DFT results

Q: What does PBE give for AgCo₂Pd in No. 187 (-0.8% uniaxial strain parallel to [11̄00])?
A: The N(E) within ~0.4 eV of E_F is 1.115 states/eV per atom, the DOS spin polarization near E_F is -73.05 %, the largest single-site spin moment (m_max) is 1.932 Bohr magnetons, the strain energy is 0.520 meV per atom and the uniaxial normal stress (compression negative) is -1.482 GPa.

Task: estimate the PBEsol result for TiRu3O8 in P2/m (-3% biaxial strain in the (001) plane, other dimensions held).
Answer: N(E) within ~0.4 eV of E_F 0.599 states/eV per atom, strain energy 38.18 meV per atom and average in-plane stress (σ_xx + σ_yy)/2 (tensile > 0) -20.53 GPa

Task: estimate the PBEsol result for Cd₂CuO₈Zn₅ in No. 156.
Answer: N(E) within ~0.4 eV of E_F 0.215 states/eV per atom, DOS spin polarization near E_F -25.13 % and largest single-site spin moment (m_max) 0.279 Bohr magnetons

Q: What does PBEsol give for TiNb2Mo3N6 in P3m1 (+4.5% shear strain between [11-20] and [1-100])?
A: The N(E) within ~0.4 eV of E_F is 0.410 states/eV per atom, the strain energy is 9.974 meV per atom and the shear stress component is 7.444 GPa.

Q: What does revPBE give for B₄Mn in No. 58 (FM)?
A: The N(E) within ~0.4 eV of E_F is 0.199 states/eV per atom, the DOS spin polarization near E_F is -2.59 % and the largest single-site spin moment (m_max) is 0.599 Bohr magnetons.

Task: estimate the r2SCAN result for Ti5VO10 in Amm2 (+3% biaxial strain in the (001) plane).
Answer: N(E) within ~0.4 eV of E_F 0.462 states/eV per atom, DOS spin polarization near E_F 54.04 % and largest single-site spin moment (m_max) 1.722 Bohr magnetons

Q: What does r2SCAN give for TaCr5N6 in P-6m2 (+3% biaxial strain in the (0001) plane)?
A: The N(E) within ~0.4 eV of E_F is 0.763 states/eV per atom.

Q: What does PBEsol give for HfS₈W₃ in No. 187?
A: The N(E) within ~0.4 eV of E_F is 0.100 states/eV per atom.

Task: estimate the r2SCAN result for C₄Si₃Ta in No. 156 (+3% uniaxial strain parallel to [112̄0]).
Answer: N(E) within ~0.4 eV of E_F 0.130 states/eV per atom, strain energy 12.09 meV per atom and uniaxial normal stress (compression negative) 11.37 GPa

Task: estimate the r2SCAN result for NiRu₃Si₈ in No. 65 (at 5 gigapascals).
Answer: N(E) within ~0.4 eV of E_F 0.374 states/eV per atom

Q: What does PW91 give for Li2TaNbP2I2 in P-6m2?
A: The N(E) within ~0.4 eV of E_F is 0.623 states/eV per atom.

Q: What does RPBE give for O₄SnZn₂ in No. 55 (at the lattice parameters of Cd₂SnO₄) (remark: doubtful)?
A: The N(E) within ~0.4 eV of E_F is 0.043 states/eV per atom.

Q: What does r2SCAN give for Hf₄N₇Ti₃ in No. 12 (+2% strain along [010], no Poisson relaxation)?
A: The N(E) within ~0.4 eV of E_F is 0.386 states/eV per atom, the strain energy is 6.614 meV per atom and the uniaxial normal stress (compression negative) is 9.759 GPa.

Q: What does r²SCAN+rVV10 give for MoS₈Sn₂W in No. 25?
A: The N(E) within ~0.4 eV of E_F is 0.299 states/eV per atom.

Task: estimate the r2SCAN result for In4Al2N5P in P3m1 (on the lattice of Ga4Al2N5P).
Answer: N(E) within ~0.4 eV of E_F 0.032 states/eV per atom

Task: estimate the PBEsol result for AlP₃Sb₂ in No. 8.
Answer: N(E) within ~0.4 eV of E_F 0.304 states/eV per atom

Q: What does vdW-DF give for TaNb2WC2 in P3m1 (-3% biaxial strain in the (0001) plane, other dimensions held)?
A: The N(E) within ~0.4 eV of E_F is 0.387 states/eV per atom.

Task: estimate the r2SCAN result for VNbC2 in P4/mmm.
Answer: N(E) within ~0.4 eV of E_F 0.492 states/eV per atom and ΔE vs. R3̄m order 33.96 meV per atom

Q: What does r2SCAN give for CN₅Ta₅Zr in No. 156?
A: The N(E) within ~0.4 eV of E_F is 0.235 states/eV per atom.

Q: What does PBEsol give for ζ-FeZn₁₃ (+1% equibiaxial strain in (001))?
A: The N(E) within ~0.4 eV of E_F is 0.299 states/eV per atom and the average in-plane stress (σ_xx + σ_yy)/2 (tensile > 0) is 1.616 GPa.

Task: estimate the r²SCAN+D3(BJ) result for Sb in Pm-3m (started as Pm-3m) (remark: doubtful).
Answer: N(E) within ~0.4 eV of E_F 0.442 states/eV per atom

Q: What does PBEsol give for CoO₂Zn in No. 8 (-0.75% equibiaxial strain in (001))?
A: The N(E) within ~0.4 eV of E_F is 0.362 states/eV per atom, the largest single-site spin moment (m_max) is 2.259 Bohr magnetons, the strain energy is 0.950 meV per atom and the average in-plane stress (σ_xx + σ_yy)/2 (tensile > 0) is -1.671 GPa.

Task: estimate the LAK result for C₇Ta₄Ti₂W in No. 8 (remark: doubtful: the average over energy may be far from the value at the Fermi level itself, and can even change the other way).
Answer: N(E) within ~0.4 eV of E_F 0.287 states/eV per atom

Task: estimate the PBEsol result for CaVCrO4 in Imma (remark: doubtful).
Answer: N(E) within ~0.4 eV of E_F 0.390 states/eV per atom and DOS spin polarization near E_F -98.44 %

Task: estimate the r2SCAN result for Bi₃La₅ in No. 193.
Answer: N(E) within ~0.4 eV of E_F 0.929 states/eV per atom

Task: estimate the PBE result for Au₄Cu₃PdSn₄ in No. 12 (-2.4% uniaxial strain parallel to [001]).
Answer: N(E) within ~0.4 eV of E_F 0.338 states/eV per atom

Task: estimate the PBE result for HgMg₅ in No. 10.
Answer: N(E) within ~0.4 eV of E_F 0.344 states/eV per atom

Q: What does PBE give for Ti2NbMoO8 in Pm (remark: doubtful)?
A: The N(E) within ~0.4 eV of E_F is 0.386 states/eV per atom and the largest single-site spin moment (m_max) is 1.014 Bohr magnetons.

Task: estimate the LDA result for CGe₃Si₂Sn₂ in No. 35.
Answer: N(E) within ~0.4 eV of E_F 0.058 states/eV per atom

Q: What does LDA give for Li2FeNi3O8 in R-3m?
A: The N(E) within ~0.4 eV of E_F is 0.480 states/eV per atom, the DOS spin polarization near E_F is -52.32 % and the largest single-site spin moment (m_max) is 1.122 Bohr magnetons.

Task: estimate the PBE result for Ca₂Cu₆P₅ in No. 139 (-2% equibiaxial strain in (001)).
Answer: N(E) within ~0.4 eV of E_F 0.224 states/eV per atom and strain energy 7.248 meV per atom

Task: estimate the r²SCAN+rVV10 result for Al₃NiRu₂ in No. 47 (+1.5% uniaxial strain parallel to [100]).
Answer: N(E) within ~0.4 eV of E_F 0.318 states/eV per atom, strain energy 2.480 meV per atom and uniaxial normal stress (compression negative) 4.096 GPa